Calculated properties

trigonal barium strontium niobium oxide Ba3SrNb2O9 (P-3m1, trigonal), Si on the O site (6-fold site), 1 in 18 | PBE0 | calculated gap between filled and empty levels: 0.000 eV
rhombohedral tantalum ruthenium silicide Ta2Ru3Si2 (R3m, rhombohedral), neutral Si-site vacancy (11-fold site), 28-atom cell | DFT-r2SCAN | calculated gap between filled and empty levels: 0.000 eV
orthorhombic In5GaAs4Sb2 (Pmm2, orthorhombic), neutral In-site vacancy (site 4 of 5), 24-atom cell | DFT-r2SCAN | calculated gap between filled and empty levels: 0.000 eV
tetragonal NaGaGeS4 (I-4, tetragonal), Fe on the Ge site, 1 in 4 | rSCAN | calculated gap between filled and empty levels: 0.834 eV
ilmenite-type MgGeO3, Cu on the Mg site, 1 in 8 | DFT-HSE06 | calculated gap between filled and empty levels: 3.200 eV | net spin moment of the cell: 1 μB | largest spin moment on one atom: 0.801 μB
monoclinic ordered Si0.5Ge0.4Sn0.1 (Cm, monoclinic), Ga on the Sn site, 1 in 5 | DFT-HSE06 | calculated gap between filled and empty levels: 0.000 eV
monoclinic magnesium cadmium zinc oxide MgCdZn6O8 (Pm, monoclinic), P on the O site (site 5 of 8), 1 in 16 | DFT (LDA) | calculated gap between filled and empty levels: 0.000 eV
Pb3SSe2 (C2/c) | DFT-PBEsol | calculated gap between filled and empty levels: 0.176 eV | calculated widest gap near the Fermi level: 0.265 eV
stannite-type Cu2CdGeTe4, Pt on the Cd site, 1 in 4 | DFT-HSE06 | calculated gap between filled and empty levels: 0.000 eV
orthorhombic cesium cadmium zinc arsenide CsCdZn3As3 (Pmm2, orthorhombic), neutral Zn interstitial, 32-atom cell | r2SCANh | calculated gap between filled and empty levels: 0.000 eV
rhombohedral beryllium zinc selenide BeZn3Se4 (R3m, rhombohedral), Sb on the Se site (site 4 of 4), 1 in 16 | HSEsol | calculated gap between filled and empty levels: 0.000 eV
trigonal ordered Sn0.25Ge0.375Si0.375 (P3m1, trigonal), under -1.5% of biaxial strain in the (0001) plane (on the ordered crystal's own axes) | DFT-r2SCAN | calculated gap between filled and empty levels: 0.000 eV
monoclinic Pt4S3Se4Te (Cm, monoclinic), neutral Se-site vacancy (site 1 of 4), 24-atom cell | DFT-r2SCAN | calculated gap between filled and empty levels: 0.000 eV
trigonal Cd3ZnS3Te (P3m1, trigonal), Ga on the Zn site, 1 in 4 | DFT-HSE06 | calculated gap between filled and empty levels: 0.000 eV
monoclinic magnesium zirconium niobium oxide MgZrNb2O8 (P2, monoclinic), neutral Nb-site vacancy (site 2 of 2), 48-atom cell | vdW-DF-C09 | calculated gap between filled and empty levels: 0.201 eV
Al4NP3 (Amm2), neutral Al vacancy (next to 4 P), 32-atom cell | DFT-PBEsol | calculated gap between filled and empty levels: 0.000 eV
trigonal titanium manganese sulfide TiMn2S6 (P-3m1, trigonal), neutral S-site vacancy (site 2 of 3), 36-atom cell | r2SCAN+rVV10 | calculated gap between filled and empty levels: 0.000 eV
monoclinic AsP3 (Cm, monoclinic) | optB86b-vdW | calculated gap between filled and empty levels: 0.000 eV
rhombohedral indium gallium aluminum nitride In2GaAl3N6 (R3, rhombohedral), neutral In-site vacancy (site 1 of 2), 48-atom cell | HISS | calculated gap between filled and empty levels: 1.171 eV | net spin moment of the cell: 3 μB | largest spin moment on one atom: 0.625 μB
Ti4AlN3 MAX phase, Ca on the Ti site (3-fold site), 12.5% Ca | DFT-HSE06 | calculated gap between filled and empty levels: 0.000 eV
orthorhombic Hg4SSe2Te (Pmm2, orthorhombic), Ag on the Hg site (next to 2 Se and 2 Te), 1 in 16 | DFT-PBEsol | calculated gap between filled and empty levels: 0.000 eV
CaWO4 (I41/a), Mg substituting for W, 1 in 8 | DFT (LDA) | calculated gap between filled and empty levels: 0.280 eV
cubic CaLaAuSn intermetallic (F-43m, cubic), neutral antisite Au on the La sublattice, 32-atom cell | DFT-HSE06 | calculated gap between filled and empty levels: 0.000 eV
trigonal W2Mo2S3Te5 (P3m1, trigonal) | r2SCAN+rVV10 | calculated gap between filled and empty levels: 0.015 eV